First-principles data

B2GP-PLYP-D3(BJ)//ωB97X-D3(BJ) gives the gas-phase dissociative electron attachment e⁻ + SiH(NMe2) → SiH⁻ + NMe2 (remark: not checked against measurements) a thermochemical threshold E$_{th}$(0 K) of 2.93 eV.

PBE0-D3(BJ)//ωB97X-D3(BJ) predicts that H-atom loss on electron ionization of gaseous GeH$_2$(OH)$_2$ (products: GeH(OH)$_2$⁺ + H + 2 e⁻) (remark: not checked against measurements) has a thermochemical threshold E$_{th}$(0 K) of 10.85 eV.

CCSD(T)//ωB97X-D3(BJ) predicts that the gas-phase ion-pair formation e⁻ + TiMeCl → TiMe⁺ + Cl⁻ + e⁻ (remark: not checked against measurements) has a thermochemical threshold E$_{th}$(0 K) of 7.93 eV.

CCSD(T)//ωB97X-D3(BJ) gives the gas-phase ion-pair formation e⁻ + TeH(NMe2) → TeH⁻ + NMe2⁺ + e⁻ (remark: not checked against measurements; a ground state's spin is unsure; the ion is taken intact, though it has a lower isomer) a thermochemical threshold E$_{th}$(0 K) of 8.64 eV.